Simulation summary

Al₃PAs₂ in I4̄m2
functional: r²SCAN
calculated lowest direct bandgap: 2.180 eV

MgY₂Se₄ in I4̄, cell parameters taken from MgIn₂Se₄
functional: r²SCAN
second-order elastic constant C11: 43.82 GPa
second-order elastic constant C12: 42.55 GPa
second-order elastic constant C13: 40.86 GPa
second-order elastic constant C33: 38.89 GPa
second-order elastic constant C44: 11.64 GPa

C10H4Cl5NO2S in P-1
functional: HSE06+D3(BJ)
calculated lowest direct bandgap: 3.342 eV

La₂Pd₄As₃Sb in P4̄m2
functional: N12
D(E) averaged from about 0.2 eV below to about 0.2 eV above EF: 0.490 states/eV per atom